amorphous InGaZnO$_{4}$ with 6.9×10¹⁴ OH/cm², reaction O-Zr(NEtMe)3* + H2O → O-Zr(NEtMe)2(OH)* + HNEtMe (co-reactant's ligand exchange; following O-H* + Zr(NEtMe)4 → O-Zr(NEtMe)3* + HNEtMe; the grafted Zr is bonded to one O and one OH of the surface), periodic surface cell, 1.16 nm²
functional: transition-state theory on rev-vdW-DF2//r2SCAN+rVV10
remark: r2SCAN+rVV10 missed its lab check on barriers; a barrierless path may exist; a lower path may exist; one patch of a glass that a learned potential made
log10 of the rate coefficient in s⁻¹ for crossing the barrier out of the adsorbed state at 100 °C: 9.8
log10 of the rate coefficient in s⁻¹ for crossing the barrier out of the adsorbed state at 200 °C: 10.4
log10 of the rate coefficient in s⁻¹ for crossing the barrier out of the adsorbed state at 300 °C: 10.7
log10 of the rate coefficient in s⁻¹ for crossing the barrier out of the adsorbed state at 400 °C: 11.0